Simulation summary

## amorphous form of InGaZnO<sub>4</sub>, O atom (bonded to 3 Ga; 3.55 Å from the defect) at interstitial H (charge +1; as a hydroxyl; nearest metals Ga at 2.4 Å, Zn at 2.5 Å, In at 2.7 Å, Ga at 2.8 Å and In at 3.1 Å)
r2SCAN meta-GGA results
remark: not checked against measurements; a learned potential made the glass; without the cell's charged background, about 0.2 eV higher per unit of positive charge; with the core hole its sign may differ
O 1s BE shift (initial state only) vs. mean O BE of the defect-free film: 0.72 eV
change in the atom's initial-state O 1s binding energy on introducing the defect: 0.68 eV

## Mo(110) with half a monolayer of O adsorbed at three-fold hollows in a (2×1) pattern, C atom (in CH3O; bonded to 3 H and O) of the adsorbed product of the step MeOH → OMe* + H* (MeOH dissociates at a bond to H), coverage 0.89 per nm²
PBEsol ΔSCF on r2SCAN+rVV10 geometries results
remark: not checked against measurements; the product may have lower forms
core-level C 1s binding-energy shift (relative to C bonded to 3 H and O in gaseous MeOH, after adding the adsorbate-free surface's work function): -1.42 eV

## unmodified HfO<sub>2</sub>(001) in the monoclinic phase, ordered monolayer of the carboxylic acid C13H26O2 (R-COOH → RCOO* + H*, R = dodecyl, H* on a surface anion)
BEEF-vdW on rev-vdW-DF2 geometries results
remark: this kind of calculation missed its lab check; at one density or more, includes a rearrangement of the surface
surface coverage giving the lowest energy per molecule, out of 2.53 and 3.79: 2.53 molecules/nm²

## amorphous SiO2 with 4.1 OH per nm², reaction O-[C3H9Si]* + Mo(NtBu)2(NMe2)2 → O-Mo(NtBu)2(NMe2)* + [C3H9Si]NMe2 (Mo(NtBu)2(NMe2)2 = bis(tert-butylimido)bis(dimethylamido)molybdenum) at a full inhibitor layer of (dimethylamino)trimethylsilane (bound by SiMe3(NMe2) + H* → SiC3H9* + C2H7N; 2.8 per nm²), 1.45 nm² cell, gas at 10 Pa
transition-state theory on ωB97M-V//r2SCAN+rVV10 results
remark: not checked against measurements; from a constrained structure, not a true saddle; one patch of a glass that a learned potential made; the slab has a lower form; with estimated vibrations
log10(r<sub>net</sub> / s⁻¹) per site at 150 °C, competing reactions neglected: -28.0
log10(r<sub>net</sub> / s⁻¹) per site at 250 °C, competing reactions neglected: -24.2
log10(r<sub>net</sub> / s⁻¹) per site at 350 °C, competing reactions neglected: -21.6

## diamond cubic Si (Fd-3m), S on Si's site next to a vacancy of Si, charge +1, spin 1/2, about Cs symmetry
DD-PBE0 on HSE06 geometries results
summed spin population Σρ(S): 0.01 electrons
summed spin population Σρ(Si): 0.99 electrons

## a single Ir adatom on Ru(0001)
transition-state theory on RPBE with r2SCAN+rVV10's prefactor results
remark: the same calculation in r2SCAN+rVV10 missed its lab check on barriers
hopping rate per path in the easiest direction at 25 °C: 6500 s⁻¹
hopping rate per path in the easiest direction at 100 °C: 350000 s⁻¹
hopping rate per path in the easiest direction at 250 °C: 3.3e+07 s⁻¹
hopping rate per path in the easiest direction at 400 °C: 4.1e+08 s⁻¹